First-principles data

wurtzite AlN with Zn on 8.33% of the cation sites and Si on 8.33% of the cation sites ((0001) film at -2% biaxial strain, one quasi-random Al40Zn4Si4N48 cell, single domain) was studied in GGA-PBEsol (remark: not checked against measurements), where its piezoelectric coefficient e33 equals 1.13 C m⁻², its piezoelectric coefficient e31 equals -0.74 C m⁻², its piezoelectric coefficient e15 equals -0.48 C m⁻² and its clamped-film piezoelectric coefficient e31,f equals -1.04 C m⁻². A Zn atom (bonded to 5 O; 2.92 Å from the defect) at an O vacancy holding one H (charge -1; as H on metal; the missing O was bonded to 2 In, 1 Ga and 1 Zn; nearest metals In at 1.3 Å, In at 2.1 Å, Ga at 2.3 Å, Zn at 2.7 Å and Ga at 3.4 Å) in InGaZnO₄ quenched into the amorphous state at 3 K ps⁻¹ was studied in r²SCAN (remark: not checked against measurements; a learned potential made the glass; metals trap two of the electrons, and in HSE06 such forms are almost never as stable as charge +1; without the cell's charged background, about 0.2 eV higher per unit of positive charge; with the core hole its sign may differ), where its Zn 1s binding energy shift in the initial-state approximation, relative to the Zn mean in the pristine film equals 0.07 eV and its initial-state ΔBE(Zn 1s) vs. the same atom without the defect equals 0.17 eV. Within r2SCAN+rVV10, the band of the symmetric C-H stretch of CH3 bonded to Si (3 modes per cell) at the reacting site after the step Si-H* + SiMe3(NMe2) → Si-SiMe3* + HNMe2 on Si(111), with one H on each top Si atom (1.2 nm² cell) (remark: the product may have lower forms) is found to have a mean harmonic wavenumber weighted by IR intensity of 3010 cm⁻¹, a Morse-estimated fundamental ν01 of 2882 cm⁻¹ and a harmonic frequency of the deuterated isotopologue (D replacing H) of 2163 cm⁻¹. Within PBE0-D3(BJ)//ωB97X-D3(BJ), the gas-phase dissociative ionization e⁻ + Si2H5(NiPr2) → SiH3SiH2N(CH(CH3)2)CHCH3 + CH3⁺ + 2 e⁻ (parent molecule: (diisopropylamino)disilane) (remark: not checked against measurements) is found to have a reaction threshold energy from thermochemistry at 0 K of 13.24 eV. La interstitial in a-InGaZnO₄ (charge +3, Fermi level at mid-gap, mean over cells' lowest sites) was studied in r2SCAN+rVV10 on r2SCAN geometries (remark: not checked against measurements; a learned potential made the glass), where its solution energy relative to bulk La equals -8.48 eV and its insertion energy relative to an isolated La atom equals -12.70 eV. Within r²SCAN, a free-standing 0.57 nm diameter [10-10] nanowire of TaN [P-6m2] (12 atoms per repeat, as Ta6N6) (remark: magnetic here, unlike the bulk, perhaps spuriously; not relaxed again in its lowest spin state; another spin state competes) is found to have a largest atomic moment, m_max of 0.09 μ_B, a minimum atomic magnetic moment m_min (negative when opposite to the largest moment) of -0.07 μ_B and a net magnetic moment per 12-atom cell (sum of atomic moments) of 0.01 μ_B. the gas-phase dissociation AlMe2Cl → AlMeCl + CH3 was studied in B2GP-PLYP-D3(BJ)//ωB97X-D3(BJ) (remark: not checked against measurements), where its BDE at 0 K equals 3.46 eV. monoclinic (P21/c) Hf0.5Zr0.5O2 with Gd on 6.25% of the cation sites, Sc on 6.25% of the cation sites and compensating vacancies on 3.12% of the O sites (stress-free, one quasi-random Hf14Zr14Gd2Sc2O62 cell) was studied in LDA (remark: not checked against measurements), where its tr(ε∞)/3 equals 5.00.